DFT results

Task: estimate the rVV10 result for C10H6I2N2O4 [P-1].
Answer: ΔEf -0.30 eV per atom

Q: What does PBEsol+DMFT give for TaV2 [No. 65] (+0.8% uniaxial strain parallel to [100])?
A: The maximum long-time d-shell magnetic moment in the paramagnetic phase is 0.437 μ_B, the largest instantaneous d-shell magnetic moment is 1.927 μ_B and the quasiparticle mass enhancement is 1.313.

Task: estimate the DFT (r2SCAN) result for WPd3Cu2 [No. 123] (+2% (001) biaxial strain).
Answer: density of electronic states g(E) within roughly 0.2 eV on either side of the Fermi level 0.512 states/eV per atom, strain-induced change in total energy 4.568 meV/atom and direction-averaged in-plane stress σip (positive for tension) 2.713 GPa

Task: estimate the PET-OMat-S (machine-learned potential) result for iron platinum (FePt) [No. 221] (remark: not the ground state).
Answer: structural energy difference relative to the P4/mmm form 175.8 meV/atom